First-principles data

Ba2Nb2O7 in C2/m, (110) surface, 6.2 Å film by r²SCAN+rVV10 → ionization potential 6.17 eV
CsFeF4 in P4/nmm, No. 129, Rb_{Cs} defect (site 2 of 2), sublattice concentration 1/4 by GAM (remark: not the ground state) → net spin moment of the cell 20 μB, largest spin moment on one atom 4.205 μB